First-principles data

According to HSE06 hybrid DFT, Cd4MgSTe4 in P1 has an atomic volume of 32.7 Å³ per atom.
According to r2SCAN+D3(BJ), molybdenum on the silver site (MoAg) in wurtz-stannite Ag2CdGeS4 (1-in-8 replacement) (remark: doubtful: it includes the strain energy of another functional's geometry) has a substitution energy E_sub of 2.23 eV.